Calculated properties

Calculations on an O atom (bonded to 1 In, 1 Ga and 2 Zn; 3.76 Å from the defect) at an O vacancy (charge +2; the missing O was bonded to 1 Ga and 3 Zn; nearest metals Zn at 2.2 Å, Zn at 2.4 Å, Ga at 2.4 Å, Zn at 2.6 Å and Ga at 3.1 Å) in a-In–Ga–Zn–O with cation ratio In:Ga:Zn = 1:1:4 with LAK on r2SCAN geometries (remark: such values missed their lab check; a learned potential made the glass) yield a quadrupole coupling C_Q of ¹⁷O of -2.27 MHz.
Calculations on an O atom (bonded to 1 In, 1 Ga and 1 Zn at 1.84 to 2.08 Å) (the lower in coupling of 2 such) in low-density amorphous InGaZnO<sub>4</sub> (5.24 g/cm³) (quenched structure 5, no defects) with HSE06 on r2SCAN geometries (remark: such values missed their lab check; a learned potential made the glass; the sign means little, as η is near 1) yield a quadrupole coupling C_Q of ¹⁷O of -4.93 MHz.
With HSE06 on r2SCAN geometries, we obtain for an O atom (bonded to 2 In, 1 Ga and 1 Zn; 3.04 Å from the defect) at interstitial H (charge -1; as H on metal; nearest metals In at 1.8 Å, In at 2.1 Å, Zn at 2.6 Å, Ga at 3.1 Å and In at 3.2 Å) in a-In–Ga–Zn–O with cation ratio In:Ga:Zn = 3:1:2 (remark: such values missed their lab check; a learned potential made the glass; usually not the lowest form at this charge) a quadrupole coupling C_Q of ¹⁷O of 3.98 MHz.
With LAK on r2SCAN geometries, we obtain for an O atom (of a hydroxyl; neighbours In at 2.10 Å (which has 5 O), In at 2.13 Å (5 O); H at 1.014 Å; 1.01 Å from the defect) at interstitial H (charge -1; as a hydroxyl; nearest metals In at 2.4 Å, In at 2.4 Å, In at 2.5 Å, In at 2.9 Å and Ga at 3.0 Å) in a-In–Ga–Zn–O with cation ratio In:Ga:Zn = 4:1:1 (remark: such values missed their lab check; a learned potential made the glass; metals trap two of the electrons, and in HSE06 such forms are almost never as stable as charge +1; includes a lasting rearrangement of the glass; the sign means little, as η is near 1) a quadrupole coupling C_Q of ¹⁷O of 3.94 MHz and a field-gradient asymmetry η of 0.97.
Calculations on an O atom (bonded to 2 Ga and 1 Zn at 1.88 to 2.13 Å) in amorphous Ga-Zn mixed oxide with a molar Ga-to-Zn ratio of 2:1 (quenched structure 1, no defects) with HSE06 on r2SCAN geometries (remark: such values missed their lab check; a learned potential made the glass) yield a quadrupole coupling C_Q of ¹⁷O of -4.00 MHz.
Calculations on an O atom (bonded to 3 In; to 3 In and 1 Ga without the defect; 3.00 Å from the defect) at interstitial H (charge -1; as a hydroxyl; nearest metals In at 2.6 Å, In at 2.6 Å, In at 2.6 Å, In at 2.8 Å and In at 3.1 Å) in amorphous In-Ga mixed oxide with a molar In-to-Ga ratio of 3:1 with LAK on r2SCAN geometries (remark: such values missed their lab check; a learned potential made the glass; it may ionize in a larger cell; metals trap two of the electrons, and in HSE06 such forms are almost never as stable as charge +1; includes a lasting rearrangement of the glass) yield a quadrupole coupling C_Q of ¹⁷O of 2.92 MHz.
Calculations on an O atom (bonded to 3 In and 1 Ga at 1.87 to 2.43 Å) in a-In–Ga–Zn–O with cation ratio In:Ga:Zn = 10:1:1 (quenched structure 2, no defects) with LAK on r2SCAN geometries (remark: such values missed their lab check; a learned potential made the glass) yield a quadrupole coupling C_Q of ¹⁷O of 3.71 MHz.
With HSE06 on r2SCAN geometries, we obtain for an O atom (bonded to 2 In and 2 Zn; 2.61 Å from the defect) at interstitial H (charge -1; as H on metal; nearest metals In at 1.8 Å, Zn at 1.9 Å, In at 2.7 Å, Zn at 2.8 Å and Zn at 3.6 Å) in a-In–Ga–Zn–O with cation ratio In:Ga:Zn = 5:1:3 (remark: such values missed their lab check; a learned potential made the glass; usually not the lowest form at this charge) a quadrupole coupling C_Q of ¹⁷O of 2.72 MHz.
With HSE06 on r2SCAN geometries, we obtain for an O atom (bonded to 1 In and 3 Zn at 1.92 to 2.12 Å) in a-In–Ga–Zn–O with cation ratio In:Ga:Zn = 5:1:6 (quenched structure 3, no defects) (remark: such values missed their lab check; a learned potential made the glass) a quadrupole coupling C_Q of ¹⁷O of -2.67 MHz.
With r2SCAN with semicore states, we obtain for an O atom (bonded to 3 In at 2.07 to 2.12 Å) in a-In–Ga–Zn–O with cation ratio In:Ga:Zn = 3:1:1 (quenched structure 2, no defects) (remark: such values missed their lab check; a learned potential made the glass) a quadrupole coupling C_Q of ¹⁷O of 6.08 MHz.
With HSE06 on r2SCAN geometries, we obtain for an O atom (bonded to 3 In and 1 Zn; 3.64 Å from the defect) at an O vacancy (charge 0; the missing O was bonded to 4 In; nearest metals In at 2.0 Å, In at 2.1 Å, In at 2.3 Å, In at 2.4 Å and In at 3.5 Å) in amorphous In-Zn mixed oxide with a molar In-to-Zn ratio of 5:1 (remark: such values missed their lab check; a learned potential made the glass; it may ionize in a larger cell) a quadrupole coupling C_Q of ¹⁷O of -2.42 MHz.
With r2SCAN with semicore states, we obtain for an O atom (bonded to 1 In and 2 Ga at 1.86 to 2.06 Å) in a-In–Ga–Zn–O with cation ratio In:Ga:Zn = 1:2:1 (quenched structure 4, no defects) (remark: such values missed their lab check; a learned potential made the glass) a quadrupole coupling C_Q of ¹⁷O of 4.38 MHz.